DFT results

| compound | system | functional | remark | log10 of the desorption rate constant of the gaseous product in s⁻¹ at 250 °C | log10 of the reactive uptake coefficient at 250 °C |
|---|---|---|---|---|---|
| a-SiO2 slab with 4.1 surface OH per nm² | reaction C11H19O2* + H2O → Hthd + OH* at a full inhibitor layer of 2,2,6,6-tetramethyl-3,5-heptanedione (enol) (bound by Hthd + OH* → C11H19O2* + H2O; 1.4 per nm²), 1.45 nm² supercell, gas pressure 10 Pa | transition-state theory on r²SCAN+rVV10 | this method missed its lab check on layers' densities and losses; one patch of a glass that a learned potential made; the reference surface relaxed to a lower form; the slab has a lower form | 12.5 | -11.3 |